Calculated properties

ZrN (Fm-3m), randomly placed B atoms on N sites, 12.0 per 100 lattice sites, or 24% of the N sites by DFT-PBEsol → closest B···B contact 3.25 angstrom, closest B···N contact 3.20 angstrom, closest B···Zr contact 2.29 angstrom, closest N···N contact 3.14 angstrom, closest N···Zr contact 2.25 angstrom, closest Zr···Zr contact 3.18 angstrom
RuAl (Pm-3m, #221), boron atoms inserted at random interstitial positions, 6.1 per 100 lattice sites by DFT-PBEsol → closest B···B contact 3.01 angstrom, closest B···Al contact 1.96 angstrom, closest B···Ru contact 1.98 angstrom, closest Al···Al contact 2.42 angstrom, closest Al···Ru contact 2.38 angstrom, closest Ru···Ru contact 2.83 angstrom